We ran PBEsol on GeIrPtSi (space group Pm, #6) (+0.75% biaxial strain parallel to (010)) and found that its calculated energy band gap is 0.00 eV.
We ran MACE-MPA-0 (machine-learned potential) on LiMgPtSb (space group F-43m, #216) and found that its incompressibility is 79 GPa.
We ran HSE03 on HfVSe3Te (space group Pm) (on the lattice of HfTaSe3Te) and found that its calculated energy band gap is 0.00 eV.
We ran r2SCAN+rVV10 on Sn4AtI7 (space group Cm) and found that its volumetric mass density is 5.314 g/cm³, its average nearest-neighbor distance ⟨d_NN⟩ is 3.188 Å, its lattice parameter a is 29.34 Å, its lattice constant b is 4.478 Å, its unit-cell edge length c is 7.757 Å and its lattice angle β of the conventional cell is 105.3 deg.